First-principles data

Calculations on Ta6FeRu5 [Immm] with r²SCAN yield a Fe-site Vzz of -1.37 ×10²¹ V/m² and a η of the EFG at Fe of 0.56.
Calculations on CdPbOCl₂ [P2₁/c] with r²SCAN yield a Pb-site Vzz of 45.3 ×10²¹ V/m², a η of the EFG at Pb of 0.99, a Cd-site Vzz of 8.25 ×10²¹ V/m², a η of the EFG at Cd of 0.58, an O-site Vzz of 1.00 ×10²¹ V/m² and a η of the EFG at O of 0.59.